First-principles data

1. Cu [Fm-3m], interstitial hydrogen atom paired with a substitutional sulfur atom on the copper site, 108-site supercell, pair distance 2.49 Å, no shared host neighbors, H coordinated to 5 Cu: PBEsol on rescaled r2SCAN geometries (remark: not checked against measurements) binding energy (positive if they attract) -0.074 eV